{"compound": "Ba2SiTe2S2", "space_group": "P2_1/m", "method": "HSE06", "theoretical bandgap energy [eV]": 2.29}
{"compound": "La2Co2Cl", "space_group": "P-6m2", "method": "r²SCAN", "theoretical bandgap energy [eV]": 0.00}
{"compound": "C15H16AgN3O3S", "space_group": "P-1", "method": "HSE06", "theoretical bandgap energy [eV]": 3.70}
{"compound": "Gd2TeS2", "space_group": "P-3m1", "method": "HSE06", "theoretical bandgap energy [eV]": 2.43}
{"compound": "Ca2Ni3ZnAs4", "space_group": "P-4m2", "method": "HSE06", "theoretical bandgap energy [eV]": 0.00}
{"compound": "Hf3ZrO8", "space_group": "P1", "method": "GW (G0W0 from r2SCAN)", "theoretical bandgap energy [eV]": 6.20}
{"compound": "Cs2EuP2O7", "space_group": "C2/c", "method": "HSE06", "theoretical bandgap energy [eV]": 2.90}
{"compound": "Y5CTe5", "space_group": "C2/m", "method": "r2SCAN+rVV10", "theoretical bandgap energy [eV]": 0.00}
{"compound": "CsHSO4", "space_group": "P2_1/m", "method": "HSE06", "theoretical bandgap energy [eV]": 7.58}
{"compound": "CmHPo", "space_group": "P-6m2", "method": "HSE06", "theoretical bandgap energy [eV]": 2.07}
{"compound": "Cs2LiCrI6", "space_group": "P-3m1", "method": "HSE06", "theoretical bandgap energy [eV]": 1.93}
{"compound": "MnPt2O6", "space_group": "P-31m", "method": "HSE06", "theoretical bandgap energy [eV]": 1.15}
{"compound": "Tl2TiS3", "space_group": "P2_1/m", "method": "HSE06", "theoretical bandgap energy [eV]": 0.96}
{"compound": "Ba2Pd3Si5", "space_group": "Ibam", "method": "r²SCAN", "theoretical bandgap energy [eV]": 0.00}
{"compound": "Cs2YScTe4", "space_group": "P2/m", "method": "r2SCAN+rVV10", "theoretical bandgap energy [eV]": 1.27}
{"compound": "C11H17N5O5", "space_group": "C2", "method": "HSE06", "theoretical bandgap energy [eV]": 4.04}